DFT results

O vacancy with added H near the GeO₂/Ge(001) interface, a-GeO₂ side of interface 1, d = 0.4 Å
functional: TASK
remark: one site in one model; a metastable level in HSE06; the passivant doesn't stay bonded at the defect; the same calculation in HSE06 missed its lab check
Fermi energy relative to the Ge VBM at which charge states 0 and -1 are equally stable: 0.04 eV

interstitial H near the interface of Al2O3 on Ge(001), 7.0 Å into the Ge from interface 2, the lower (001) face of Ge against Al2O3, bonded to 2 Ge at charge +1, bonded to 1 Ge at charge -1
functional: HISS
remark: one site in one model; a metastable level in HSE06; the same calculation in HSE06 missed its lab check
Fermi energy relative to the Ge VBM at which charge states +1 and 0 are equally stable: 0.75 eV
Fermi energy relative to the Ge VBM at which charge states 0 and -1 are equally stable: 0.34 eV

V_O–2H complex near the HfO₂/Ge(001) interface, located 0.4 Å into the amorphous HfO₂ film from interface 1, the upper (001) germanium surface
functional: TASK
remark: one site in one model; one charge is only metastable; includes a wider rearrangement of the stack; its rebonding leaves an atom further out short of a bond; the same calculation in HSE06 missed its lab check
Fermi energy relative to the Ge VBM at which charge states 0 and -1 are equally stable: 1.94 eV
Fermi energy relative to the Ge VBM at which charge states 0 and -2 are equally stable: 1.42 eV
Fermi energy relative to the Ge VBM at which charge states -1 and -2 are equally stable: 0.90 eV